Simulation summary

We ran BEEF-vdW on MoNiAl2 (Fm-3m) (+2% biaxial strain in the (001) plane) (remark: doubtful) and found that its total energy per atom referenced to zero strain is 6.646 meV atom⁻¹.
When ZnCdMg2O4 (P4mm, No. 99) (-4.5% biaxial (001) strain at constant perpendicular cell length) is calculated with BLYP, the total energy per atom referenced to zero strain is 52.24 meV atom⁻¹ and the mean in-plane stress σ∥ (positive = tensile) is -17.61 GPa.
When Bi2O2Te (I4/mmm) (-1.6% biaxial strain in the (110) plane) is calculated with r2SCAN, the total energy per atom referenced to zero strain is 5.246 meV atom⁻¹ and the mean in-plane stress σ∥ (positive = tensile) is -2.672 GPa.
When NaBC (P63/mmc) (+3% biaxial strain in the (0001) plane) is calculated with PBEsol, the total energy per atom referenced to zero strain is 27.81 meV atom⁻¹ and the mean in-plane stress σ∥ (positive = tensile) is 14.83 GPa.
We ran PBEsol on Ag2PtNiO4 (P2/m, No. 10) (under uniaxial strain of +3% in the [010] direction, other dimensions fixed) and found that its total energy per atom referenced to zero strain is 8.515 meV atom⁻¹ and its uniaxial stress σ (positive in tension) is 7.021 GPa.
When scandium dioxide (C2/m, No. 12) (+1.5% [100] uniaxial strain) is calculated with BLYP, the total energy per atom referenced to zero strain is 1.628 meV atom⁻¹ and the uniaxial stress σ (positive in tension) is 3.181 GPa.
When Al2CuAgO4 (P-6m2, No. 187) (-1.2% biaxial strain parallel to (0001)) is calculated with PBEsol, the total energy per atom referenced to zero strain is 3.769 meV atom⁻¹ and the mean in-plane stress σ∥ (positive = tensile) is -4.568 GPa.
We ran rigid-ion Morse (force field) on ordered Mg0.75Zn0.25O (P4/nmm, No. 129) (-2.25% biaxial (001) strain at constant perpendicular cell length) and found that its total energy per atom referenced to zero strain is 13.42 meV atom⁻¹ and its mean in-plane stress σ∥ (positive = tensile) is -10.93 GPa.
When PtSnS2Se2 (C2/m, No. 12) (+1.6% [001] uniaxial strain) is calculated with rVV10, the total energy per atom referenced to zero strain is 1.865 meV atom⁻¹ and the uniaxial stress σ (positive in tension) is 1.601 GPa.
When AuLuGe (P6_3mc, No. 186) (+1% [1-100] uniaxial strain) is calculated with r2SCAN, the total energy per atom referenced to zero strain is 0.708 meV atom⁻¹ and the uniaxial stress σ (positive in tension) is 1.118 GPa.
When Ga2NiRh3 (P-3m1, No. 164) (under +1.5% shear between [0001] and [11-20]) is calculated with PET-OMat-S (machine-learned potential), the total energy per atom referenced to zero strain is 0.672 meV atom⁻¹ and the shear component of the stress tensor is 1.058 GPa.
When tungsten trioxide (Pbcm, No. 57) (-0.75% [100] uniaxial strain) is calculated with PET-OMat-S (machine-learned potential) (remark: doubtful), the total energy per atom referenced to zero strain is 1.458 meV atom⁻¹ and the uniaxial stress σ (positive in tension) is -4.609 GPa.
We ran MACE-MPA-0 (machine-learned potential) on rutile lead dioxide (-1.5% [100] uniaxial strain) and found that its total energy per atom referenced to zero strain is 0.582 meV atom⁻¹ and its uniaxial stress σ (positive in tension) is -0.834 GPa.
When Al3AsSb2 (P3m1, No. 156) (-2.4% biaxial (0001) strain at constant perpendicular cell length) is calculated with PET-MAD-S 1.6 (machine-learned potential), the total energy per atom referenced to zero strain is 13.78 meV atom⁻¹ and the mean in-plane stress σ∥ (positive = tensile) is -3.541 GPa.
When ZnBa2H6 (P-3m1, No. 164) (-1.2% biaxial strain parallel to (0001)) is calculated with r2SCAN, the total energy per atom referenced to zero strain is 1.410 meV atom⁻¹ and the mean in-plane stress σ∥ (positive = tensile) is -1.429 GPa.
When NaYRuH6 (F-43m) (-0.8% biaxial strain in the (111) plane) is calculated with PET-OMAD-S (machine-learned potential), the total energy per atom referenced to zero strain is 0.504 meV atom⁻¹ and the mean in-plane stress σ∥ (positive = tensile) is -1.111 GPa.